{"compound": "CaLaPdGa", "space_group": "Amm2", "method": "r²SCAN", "states at the Fermi level [per eV per atom]": 0.85}
{"compound": "Ti12SnBi3", "space_group": "Pmmm", "method": "r²SCAN", "states at the Fermi level [per eV per atom]": 0.76}
{"compound": "Ni2PdTe3", "space_group": "P21/m", "method": "r2SCAN+rVV10", "states at the Fermi level [per eV per atom]": 0.64}
{"compound": "Sr₂Pd₅In₃", "space_group": "Ibam", "method": "r²SCAN", "states at the Fermi level [per eV per atom]": 0.44}
{"compound": "YNi₂Zn₁₀", "space_group": "Fmmm", "method": "r²SCAN", "states at the Fermi level [per eV per atom]": 0.39}
{"compound": "YbAs₂O₆", "space_group": "P3̄1m", "method": "r²SCAN", "states at the Fermi level [per eV per atom]": 0.33}
{"compound": "Mg₈RuPt₂", "space_group": "Immm", "method": "r²SCAN", "states at the Fermi level [per eV per atom]": 0.41}
{"compound": "CaBe₁₃", "space_group": "Fm3̄c", "method": "r²SCAN", "states at the Fermi level [per eV per atom]": 0.10}